TaO(OH)3(H2O)2 + C6H5NO2 = TaO(C6H4NO2)(OH)2(H2O) + 2 H2O (aqueous) (ligand, in any protonation state: picolinate) was studied in DLPNO-CCSD(T)/CBS//B3LYP-D4 plus ωB97M-V/SMD solvation with no outer waters (remark: not checked against measurements, and ωB97M-V/SMD's mean absolute error on binding constants is 8.1 log units), where its log10 equilibrium constant (25 °C) equals 9.4.
complex formation in water (HF + [TiOF4]²⁻ → [TiF5(OH)]²⁻) was studied in r2SCAN-D4/SMD//B3LYP-D4 with no outer waters (remark: not checked against measurements, and ωB97M-V/SMD's mean absolute error on binding constants is 8.1 log units), where its log10 equilibrium constant (25 °C) equals 10.5.
the aqueous equilibrium [WO3(OH)]⁻ + C2H4O2 + H2O ⇌ [WO2(C2H3O2)(OH)2(H2O)]⁻ (ligand, in any protonation state: acetate) was studied in DLPNO-CCSD(T)/CBS//B3LYP-D4 plus ωB97M-V/SMD solvation with no outer waters (remark: not checked against measurements, and ωB97M-V/SMD's mean absolute error on binding constants is 8.1 log units), where its log10 equilibrium constant (25 °C) equals -2.6.
the aqueous equilibrium [ZrF(OH)(H2O)6]²⁺ + HF ⇌ [ZrF2(H2O)6]²⁺ + H2O was studied in r2SCAN-D4/SMD//B3LYP-D4 with no outer waters (remark: not checked against measurements, and ωB97M-V/SMD's mean absolute error on binding constants is 8.1 log units), where its log10 equilibrium constant (25 °C) equals 9.8.
Within LC-ωPBE-D3(BJ)/SMD//B3LYP-D4 with no outer waters, the aqueous equilibrium [TiO(H2O)5]²⁺ + NH3 ⇌ [TiO(NH3)(H2O)4]²⁺ + H2O (remark: not checked against measurements, and ωB97M-V/SMD's mean absolute error on binding constants is 8.1 log units) is found to have a log10 equilibrium constant (25 °C) of 6.2.
the aqueous-phase conversion of [NbOF4(H2O)]⁻ to [NbF5(OH)]⁻ by HF with release of H2O was studied in PBE0-D3(BJ)/SMD//B3LYP-D4 with no outer waters (remark: not checked against measurements, and ωB97M-V/SMD's mean absolute error on binding constants is 8.1 log units), where its log10 equilibrium constant (25 °C) equals 2.7.
the aqueous-phase conversion of [MoO3(OH)]⁻ to [MoO3(C2H4NO2)]⁻ by C2H5NO2 with release of H2O (ligand, in any protonation state: acetohydroxamate) was studied in ωB97M-V/C-PCM//B3LYP-D4 with no outer waters (remark: not checked against measurements, and ωB97M-V/SMD's mean absolute error on binding constants is 8.1 log units), where its log10 equilibrium constant (25 °C) equals 1.9.
Within ωB97M-V/C-PCM//B3LYP-D4 with no outer waters, [SiO2(OH)2]²⁻ + C2H4O2 ⇌ [SiO2(C2H3O2)(OH)]²⁻ + H2O in water (ligand, in any protonation state: acetate) (remark: not checked against measurements, and ωB97M-V/SMD's mean absolute error on binding constants is 8.1 log units) is found to have a log10 equilibrium constant (25 °C) of 1.2.
the reaction of [Ti(OH)4(H2O)2] with CH2O2 in water to give [TiO(CHO2)(OH)(H2O)3] and H2O (ligand, in any protonation state: formate) was studied in r2SCAN-D4/SMD//B3LYP-D4 with no outer waters (remark: not checked against measurements, and ωB97M-V/SMD's mean absolute error on binding constants is 8.1 log units), where its log10 equilibrium constant (25 °C) equals 2.6.
[GeF(OH)5]²⁻ + HF ⇌ [GeF2(OH)4]²⁻ + H2O in water was studied in ωB97M-V/SMD//B3LYP-D4 with 12 explicit outer waters (remark: not checked against measurements, and ωB97M-V/SMD's mean absolute error on binding constants is 1.8 log units), where its log10 equilibrium constant (25 °C) equals 6.2 and its standard Gibbs free energy change for the reaction at 25 °C equals -35.1 kJ/mol.
the aqueous-phase conversion of [MoOF3(OH)(H2O)]⁻ to [MoOF4(H2O)]⁻ by HF with release of H2O was studied in PBE0-D3(BJ)/SMD//B3LYP-D4 with 12 explicit outer waters (remark: not checked against measurements, and ωB97M-V/SMD's mean absolute error on binding constants is 1.8 log units), where its log10 equilibrium constant (25 °C) equals 4.2.
the aqueous equilibrium [TeO(OH)2(H2O)2] + Cl⁻ + H⁺ ⇌ [TeCl(OH)3(H2O)2] was studied in r2SCAN-D4/SMD//B3LYP-D4 with 12 explicit outer waters (remark: not checked against measurements, and ωB97M-V/SMD's mean absolute error on binding constants is 1.8 log units), where its log10 equilibrium constant (25 °C) equals 2.5.